Computed values

Sn4SiGeAs8 (Pm)
functional: r2SCAN meta-GGA
density of states N(E) averaged over approximately EF ± 0.4 eV: 0.251 states/eV per atom

TiTaO4 (Pmn21)
functional: DFT (PBEsol)
density of states N(E) averaged over approximately EF ± 0.4 eV: 0.479 states/eV per atom
spin polarization around the Fermi energy: 31.97 %
largest local magnetic moment (spin contribution): 0.289 Bohr magnetons